According to r²SCAN+rVV10, initially bare hexagonal La2O3(0001), after replacing 1.7 O per nm² by 2 F each (1.20 nm² cell) has a valence band edge of the top half of the slab, referenced to the vacuum level of -5.92 eV and a conduction band edge of the slab's upper half on the absolute (vacuum) scale of -1.60 eV.